Simulation summary

* Ruddlesden-Popper Sr3Mo2O7 in I4/mmm: RPBE average DOS within approximately ±0.4 eV of the Fermi level 0.387 states/eV per atom
* orthorhombic NbReS2Te2 in Pmn2_1, +2.4% biaxial strain in the (001) plane, other dimensions held: rev-vdW-DF2 average DOS within approximately ±0.4 eV of the Fermi level 0.453 states/eV per atom, elastic strain energy 14.56 meV/atom, half-trace of the in-plane stress tensor (compression negative) 4.157 GPa
* tetragonal Fe8Co7Ni in P4/mmm, -2% biaxial strain in the (001) plane: r2SCAN+rVV10 average DOS within approximately ±0.4 eV of the Fermi level 0.492 states/eV per atom, degree of spin polarisation around E_F -52.68 %, largest local spin magnetic moment μ_spin 3.042 μ_B
* TiTaSi4 in P21/m: WC average DOS within approximately ±0.4 eV of the Fermi level 0.401 states/eV per atom